| Crystal | System | Functional | Volume/cation [Å3] | c/a lattice parameter ratio | Mean u parameter | Mean biaxial stress (tension positive) [GPa] |
|---|---|---|---|---|---|---|
| wurtzite AlN co-doped with Ca (8.33% of cation sites) and Hf (8.33% of cation sites) | (0001) growth plane, -2% biaxial strain, disorder represented by a single quasi-random Al40Ca4Hf4N48 supercell | r2SCAN+rVV10 | 21.85 | 1.632 | 0.3796 | -8.1 |